First-principles data

Within r2SCAN, the rubidium rhodium germanide RbRhGe (P4/nmm) is found to have a formation energy of -0.45 eV/atom.
Ca6Zr7Tc(BO3)14 (R-3) was studied in r2SCAN, where its formation energy equals -3.06 eV/atom.
the Ba-Rh-Pd compound Ba4RhPd3 (P-3m1) was studied in r2SCAN, where its formation energy equals -0.48 eV/atom.
the potassium indium telluride KInTe2 (R-3m) was studied in r²SCAN+rVV10, where its formation energy equals -0.77 eV/atom.
the V-Ni compound V2Ni7 (C2/m) was studied in r2SCAN, where its formation energy equals -0.18 eV/atom.
Within r²SCAN+rVV10, the hafnium tin oxide HfSn2O6 (Pbcn) is found to have a formation energy of -2.56 eV/atom.
Within r2SCAN, the lanthanum tin oxide La2SnO (I-42d) is found to have a formation energy of -1.89 eV/atom.
CuMnS2 (R3m) was studied in r2SCAN, where its formation energy equals -0.68 eV/atom.
the zirconium selenide Zr5Se4 (I4/m) was studied in r2SCAN, where its formation energy equals -1.28 eV/atom.
RaScO3 (Pm-3m) was studied in r2SCAN, where its formation energy equals -2.98 eV/atom.
Within r²SCAN+rVV10, Cs2GaTaSe4S (C2/m) is found to have a formation energy of -1.09 eV/atom.
Within HSE06+D3, the zinc hafnium oxide ZnHfO3 (R-3) is found to have a formation energy of -2.71 eV/atom.
Within PBE0, Na2Ca11Mg21Ga2O36 (P3m1) is found to have a formation energy of -2.68 eV/atom.
the zirconium nitride Zr7N9 (P-31m) was studied in r2SCAN, where its formation energy equals -1.73 eV/atom.
Within r²SCAN+rVV10, the thallium fluoride TlF3 (Pnma) is found to have a formation energy of -2.06 eV/atom. In experiments on TlF3 (Pnma), the formation enthalpy is -573.2 kJ/mol (298 K).
PdSbO4 (P2_12_12) was studied in r2SCAN, where its formation energy equals -1.01 eV/atom.